| formula | symmetry | system | functional | remark | result |
|---|---|---|---|---|---|
| cubic ScCu6O8 | Fm-3m, #225 | neutral oxygen vacancy (VO), cell size N_atoms = 30 | r²SCAN | - | density of states within about 0.4 eV of the Fermi energy 0.444 states/eV per atom |
| tetragonal Rh3Pt | I4/mmm, #139 | - | PET-OMat-S (machine-learned potential) | - | VRH shear modulus G 128.9 GPa; Hill-averaged Young's modulus 329.0 GPa; elastic stiffness coefficient c11 379.4 GPa; elastic stiffness coefficient c12 177.4 GPa; elastic stiffness coefficient c13 179.2 GPa; elastic stiffness coefficient c33 376.1 GPa |
| orthorhombic Sc4As3Te | Cmmm, #65 | tellurium-site phosphorus (PTe), substituted fraction x = 1/4 | HSE06 | - | energy of substitution -0.77 eV |
| monoclinic LiCaMgSiN3 | C2/m, #12 | - | PBEsol | - | average bond length from Ca to its 4 closest atoms 2.481 Å |
| tetragonal LiVN2 | I-42d, #122 | lithium-site zinc (Zn_Li), substituted fraction x = 1/8 | r²SCAN | - | lattice parameter a 4.593 Å; c-axis lattice parameter 8.485 Å; mean dopant–neighbour distance over the 4 closest atoms 2.040 Å; volumetric strain based on volume per atom -0.446 % |
| rhombohedral Ca4RuO6 | R-3c, #167 | - | v2-sregTM | - | magnetic moment 0.18 μB per atom |
| monoclinic Rb2Si2Se5 | C2/c, #15 | - | PET-OMAD-S (machine-learned potential) | - | formation energy -0.81 eV atom⁻¹ |
| ilmenite-type SnTiO3 | R-3 | sheet, 2 layers | r2SCAN+rVV10 | - | cleaving energy 0.27 J/m2 |
| monoclinic NbPtGe | P21/m, #11 | (0 1 0)-oriented surface, 7.8 Å thick film | r2SCAN+SOC | - | density of states within about 0.2 eV of the Fermi energy 0.529 states/eV per atom |
| rhombohedral Ga2AlBAs4 | R3m, #160 | (11-20)-oriented surface, 7.7 Å thick film | BEEF-vdW | doubtful: it includes the strain energy of another functional's geometry | γ_surf 0.49 J/m2 |
| monoclinic Ca3Ni2Sn4 | C2/m, #12 | (0 1 0)-oriented surface, 6.8 Å thick film | HSE06 | - | work function 3.75 eV |
| tetragonal MnFe2PtNi2 | P4mm, #99 | neutral iron on the manganese site (FeMn), cell size N_atoms = 54 | r²SCAN | not the ground state | density of states within about 0.4 eV of the Fermi energy 0.694 states/eV per atom; spin polarization near the Fermi level -57.64 %; net magnetic moment of the simulation cell (spin only) 107.1 μ_B; maximum local spin moment 3.887 μ_B |
| rhombohedral Ta2Mo3 | R-3m, #166 | - | PBEsol | - | formation energy -0.17 eV atom⁻¹ |
| LiBa3Ta2O9 | P-3m1 | - | HSE06 | - | density of states within about 0.4 eV of the Fermi energy 0.502 states/eV per atom |
| rhombohedral Ag2GaAl4 | R-3m, #166 | (11-20)-oriented surface, 6.0 Å thick film | PBEsol | - | work function 4.36 eV |
| NbPd2 | - | (110) thin film, ~9 Å thick, outermost Nb replaced by Ti | PBEsol | - | work function 4.59 eV |